Calculated properties

At the GGA-PBE level, scheelite-type ReNaO4 (in the AgReO4 lattice) shows an avg. NN distance rNN of 1.876 Å and a ⟨d⟩ from the Na site to its 8 NNs of 2.662 Å.

At the PBE+rVV10L level, PbAg2O2 (#15) shows a theoretical bandgap energy of 1.29 eV.